Simulation summary

Compound	Symmetry	Case	Functional	Remark	Result
MnInTeO6	Pc	-	r2SCAN+U and HSE06	signs depend on the cell's orientation	piezoelectric strain coefficient d11 -0.6 pC/N; piezoelectric strain coefficient d12 1.1 pC/N; piezoelectric strain coefficient d13 -0.7 pC/N; piezoelectric strain coefficient d15 -1.9 pC/N; piezoelectric strain coefficient d24 -2.0 pC/N; piezoelectric strain coefficient d26 -2.9 pC/N
Cr2ZrO8	Pmn21	-	r²SCAN	-	average energy of the polar longitudinal-optic modes 66 meV
CsNaTe	P4/nmm	-	r2SCAN+rVV10	-	r.m.s. amplitude of thermal vibration of Cs along the c-axis at T = 298 K 0.173 angstrom; r.m.s. amplitude of thermal vibration of Cs transverse to the c-axis at T = 298 K 0.169 angstrom; r.m.s. amplitude of thermal vibration of Na along the c-axis at T = 298 K 0.166 angstrom; r.m.s. amplitude of thermal vibration of Na transverse to the c-axis at T = 298 K 0.156 angstrom; r.m.s. amplitude of thermal vibration of Te along the c-axis at T = 298 K 0.153 angstrom; r.m.s. amplitude of thermal vibration of Te transverse to the c-axis at T = 298 K 0.137 angstrom
C	Fd-3m	absolute temperature 300 K	r²SCAN	-	third-order force as a percentage of the second-order force for classical thermal displacements 6; four-phonon scattering as a percentage of all scattering of heat-carrying phonons 1; wave-like tunneling share of κL in percent 0.00
Zr2GaGe3	Amm2	-	r²SCAN	-	temperature coefficient of resistivity at 300 K 0.37 % per K; volume resistivity at 77 K 2.9 uOhm cm; electrical resistivity ρ at 300 K of a 8 nm wire oriented along the most favourable of the three axes 28 uOhm cm; current-weighted MFP at 300 K 11 nm; Drude momentum relaxation time at 300 K 15 fs; electronic thermal conductivity from the Wiedemann–Franz law at 300 K 35 W/(m K)
PdH2S4O14	P2_1/c	-	r2SCAN+rVV10 and HSE06	-	ε_inf 2.64; lattice contribution to the static dielectric constant 2.36; n 1.63; Δn 0.035; sub-bandgap reflectance 0.057; electronic polarizability volume 21.3 Å³ per formula unit
ordered In1.5Ga0.5O3	Ia-3	Ga 2p3/2 level	HSE06	-	core-electron binding energy (CEBE) measured from the VB top 1111.93 eV
NaVF4	P2_1/c	-	HSE06	-	ε_inf 2.14; n 1.46; Δn 0.027; sub-bandgap reflectance 0.035; electronic polarizability volume 5.06 Å³ per formula unit
Ag3(AsO4)2	P2_1/c	-	r²SCAN	without LO-TO splitting	ω_max(Γ) 827 cm-1
orthorhombic V2C	-	-	r²SCAN	-	1D u_rms(V) at 298 K 0.057 angstrom; 1D u_rms(C) at 298 K 0.061 angstrom
Ba2Ru3O10	C2/m	-	r²SCAN	may be too low, without LO-TO splitting	maximum phonon frequency 828 cm-1
LaBS3	P2_1/m	-	r²SCAN	-	S a-axis RMS displacement at 298 K 0.111 angstrom; rms vibrational amplitude of S in the b direction at 298 K 0.114 angstrom; r.m.s. amplitude of thermal vibration of S along the c-axis at T = 298 K 0.146 angstrom